First-principles data

## rubidium tetrafluoroferrate(III) (P4/mmm, No. 123)
r2SCAN+U shifted to the HSE06 gap results
refractive index at 589 nm (across c): 1.51
refractive index at 589 nm (along c): 1.53

## AgFeF4 (Pmna, No. 53)
HSE06 hybrid DFT results
calculated band gap: 3.2 eV